Sn3SiO8 [Immm] / r²SCAN, Reuss's bound at 300 K / r2SCAN-calculated K_Reuss at room temperature: 204.8 GPa
AlNi₄Si₃ [R3] / r²SCAN, Reuss's bound at 300 K / r2SCAN-calculated K_Reuss at room temperature: 186.7 GPa